Calculated properties

Within r2SCAN+rVV10, Rb$_{2}$HgSiTe$_{4}$ (I$\bar{4}$2m) is found to have a Si–Te nearest-neighbor distance of 2.55 Å, a Hg–Te nearest-neighbor distance of 2.87 Å and a Rb–Te nearest-neighbor distance of 3.63 Å.
NaTaOCl$_{4}$ (C2) was studied in r2SCAN + spin-orbit coupling, where its valence-band spin splitting equals 1 meV and its spin splitting Δ$_{CB}$ equals 0.00 meV.